First-principles data

Ru1 V10 (C2/m, no. 12) by r²SCAN → Ru-site bond length averaged over the 8 nearest neighbours 2.577 Å